## Ba-Ni-Pb compound BaNiPb2 (space group Cmcm)
PBEsol results
electronic density of states near the Fermi level (within about 0.2 eV): 0.684 states/eV per atom

## Ba2TiSnO6 (space group Fm-3m), -0.75% biaxial strain in the (001) plane
PBEsol results
ε(0): 30

## Bi2Ir2O7 pyrochlore, +0.8% uniaxial strain along [111]
r2SCAN results
electronic density of states near the Fermi level (within about 0.4 eV): 0.336 states/eV per atom
strain energy Es: 0.529 meV atom⁻¹
longitudinal stress in uniaxial tension (+) or compression (−): 1.875 GPa

## cesium rubidium tin oxide (CsRbSn2O3) (space group R-3m)
PBEsol results
remark: doubtful
ε(0): 10

## Ga2TeSe (space group P-3m1), at 2 GPa
HSE06+D3 results
relative volume change: -7.140 %

## potassium rhenium bromide (KReBr6) (space group R-3), -2% biaxial strain in the (0001) plane
PBEsol results
electronic density of states near the Fermi level (within about 0.2 eV): 0.531 states/eV per atom
spin polarization near the Fermi level: 99.67 %
largest single-site spin moment (m_max): 1.440 μ_B
strain energy Es: 2.773 meV atom⁻¹
mean in-plane stress σ∥ (positive = tensile): -0.618 GPa

## La-Cu compound LaCu5 (space group F-43m)
HSE06 results
formation energy: -0.1 eV/atom
experiment: LaCu5 (P6/mmm): formation enthalpy = -75.7 kJ/mol, or -0.131 eV/atom (298 K)

## NaLaZr2O6 (space group P4/mmm)
HSE06 results
calculated lowest direct bandgap: 4.920 eV

## GaAlSb2 (space group Cm)
LDA results
directionally averaged hole effective mass (harmonic mean): 0.085 mₑ

## SiGeO4 (space group Cmmm)
PBEsol results
arithmetic mean of the Voigt and Reuss shear moduli: 167.0 GPa
modulus of elasticity (Hill average): 413.3 GPa
vt (polycrystal): 5.620 km s⁻¹
elastic-constant Debye temperature TD: 904.5 K

## beryllium zinc sulfide (Be2Zn3S5) (space group R3m), +2.4% uniaxial strain along [0001]
HSE06 results
cell parameter a: 3.652 angstrom
lattice parameter c: 46.40 angstrom
theoretical density: 3.481 g/cc
average nearest-neighbor distance ⟨dNN⟩: 2.222 angstrom
minimum first-shell distance around Be: 2.110 angstrom
longest center-to-vertex distance in the Be coordination polyhedron: 2.213 angstrom

## SnSi8C (space group R3m), at 6 GPa
LDA results
volume: 18 Å³/atom